Q: What does DFT (LDA) give for magnesium-doped wurtzite ZnO, 50% of cation sites, column-ordered along the c direction (single-domain configuration, supercell of Zn24Mg24O48, σij = 0 for all components) (remark: not checked against measurements)?
A: The piezoelectric tensor element e33 is 1.52 C/m², the piezoelectric tensor element e31 is -0.67 C/m², the piezoelectric tensor element e15 is -0.48 C/m² and the effective piezoelectric stress coefficient e31,f of a clamped film is -1.55 C/m².

Task: estimate the DFT (PBEsol) result for ZnO (wurtzite), Li content 8.33% and Ga content 8.33% of cation sites (unstressed single-domain crystal, disorder represented by a single Zn40Li4Ga4O48 quasirandom cell) (remark: not checked against measurements).
Answer: piezoelectric tensor element e33 1.21 C/m², piezoelectric tensor element e31 -0.64 C/m², piezoelectric tensor element e15 -0.47 C/m² and effective piezoelectric stress coefficient e31,f of a clamped film -1.25 C/m²